Task: estimate the PBEsol result for Au₃Ag₂Sn₃(10-11) in P6₃/mcm, #193 (slab thickness = 11.2 Å).
Answer: γ_surf 0.7 J m-2

Task: estimate the LDA result for MgHfBi(100) in P4/nmm, #129 (slab thickness = 6.5 Å) (remark: doubtful: it includes the strain energy of another functional's geometry).
Answer: γ_surf 1.3 J m-2

Task: estimate the HSE06 result for the (100) surface of LuCo2Ge2 in I4/mmm (5.8 Å film) (remark: doubtful: it includes the strain energy of another functional's geometry).
Answer: γ_surf 2.2 J m-2

Q: What does r2SCAN give for Zr₃Ir₂NiZnAl₂(010) in Amm2, #38 (slab thickness = 12.2 Å)?
A: The γ_surf is 2.3 J m-2.

Q: What does HISS give for Cs₂AgCl(001) in Cmcm, #63 (slab thickness = 9.8 Å) (remark: doubtful: it includes the strain energy of another functional's geometry)?
A: The γ_surf is 0.2 J m-2.

Task: estimate the MACE-MPA-0+D3(BJ) (machine-learned potential) result for MgGaNO(100) in Pca2₁, #29 (slab thickness = 8.4 Å).
Answer: γ_surf 1.7 J m-2

Task: estimate the PET-MAD-S 1.6 (machine-learned potential) result for Hf₂MoZn₂(100) in Cmmm, #65 (slab thickness = 7.3 Å).
Answer: γ_surf 2.1 J m-2

Task: estimate the r2SCAN result for ordered Hg₀.₂Zn₀.₈Se₀.₂Te₀.₈(11-20) in R3m, #160 (slab thickness = 4.3 Å).
Answer: γ_surf 0.2 J m-2

Task: estimate the HSE06 result for CaZnSbH(11-20) in R-3m, #166 (slab thickness = 10.8 Å).
Answer: γ_surf 0.5 J m-2

Q: What does HSE06 give for the (001) surface of Zr2Zn3 in Cmcm (6.3 Å film) (remark: doubtful: it includes the strain energy of another functional's geometry)?
A: The γ_surf is 1.7 J m-2.

Q: What does MACE-MPA-0 (machine-learned potential) give for Cu₂NiO₃(010) in Pmmn, #59 (slab thickness = 18.7 Å) (remark: not the ground state)?
A: The γ_surf is 1.1 J m-2.

Q: What does PET-OMat-S (machine-learned potential) give for the (100) surface of CdSnZn2Te4 in C2/m (20.5 Å film)?
A: The γ_surf is 0.1 J m-2.

Q: What does r2SCAN+rVV10 give for the (110) surface of PbSnSTe in P21/m (11.0 Å film) (remark: doubtful: it includes the strain energy of another functional's geometry)?
A: The γ_surf is 0.3 J m-2.

Q: What does PET-OMat-S (machine-learned potential) give for Hf₃CoGa₃(100) in C2/m, #12 (slab thickness = 9.3 Å)?
A: The γ_surf is 1.8 J m-2.

Q: What does optPBE-vdW give for NpCuPO(100) in P4/nmm, #129 (slab thickness = 7.4 Å) (remark: doubtful: it includes the strain energy of another functional's geometry)?
A: The γ_surf is 1.5 J m-2.

Q: What does PBEsol give for TaMoN₂(11-20) in P-3m1, #164 (slab thickness = 7.2 Å)?
A: The γ_surf is 2.8 J m-2.

Task: estimate the HSEsol result for TiVAl₂(110) in P4/mmm, #123 (slab thickness = 9.6 Å) (remark: doubtful: it includes the strain energy of another functional's geometry).
Answer: γ_surf 2.0 J m-2

Q: What does HSE06 give for Pt₃Ag(11-20) in R-3m, #166 (slab thickness = 4.1 Å) (remark: doubtful: it includes the strain energy of another functional's geometry)?
A: The γ_surf is 1.8 J m-2.

Q: What does LDA give for the (110) surface of NbRuNiAl in F-43m (6.4 Å film) (remark: doubtful: it includes the strain energy of another functional's geometry)?
A: The γ_surf is 2.2 J m-2.

Task: estimate the MACE-MPA-0 (machine-learned potential) result for Cu₅Al₂(0001) in R-3m, #166 (slab thickness = 14.3 Å).
Answer: γ_surf 1.3 J m-2

Task: estimate the PBEsol result for orthorhombic TlO₄Cl(100) in Pnma, #62 (slab thickness = 9.3 Å).
Answer: γ_surf 0.1 J m-2

Task: estimate the r2SCAN result for Hf₂TiC₂(001) in C2/m, #12 (slab thickness = 17.6 Å).
Answer: γ_surf 2.2 J m-2

Task: estimate the rSCAN result for Al₄CO₄(010) in Cmc2₁, #36 (slab thickness = 8.6 Å) (remark: doubtful: it includes the strain energy of another functional's geometry).
Answer: γ_surf 2.7 J m-2

Task: estimate the HSEsol result for AgCu₂Al₄(100) in I4mm, #107 (slab thickness = 4.1 Å) (remark: doubtful: it includes the strain energy of another functional's geometry).
Answer: γ_surf 1.3 J m-2